{"compound": "Mo growth on Mo(110) by thermal ALD, half-cycle A: Mo(C6H6)(CO)3, half-cycle B: CH3CH(CH3)OH", "system": "doses: 10 Pa for 2 s then 100 Pa for 10 s, with 5 s purges", "method": "a mean-field microkinetic model on rev-vdW-DF2 (worse than guessing on published processes)", "remark": "this model missed its lab check; the model has no sink for the precursor's carbon, so any that stays limits growth; no growth of Mo, with solid C favoured; that may be false, as this functional puts deposition too far uphill; not yet steady", "net Mo growth per cycle (200 °C) [atoms/nm²]": 0.012}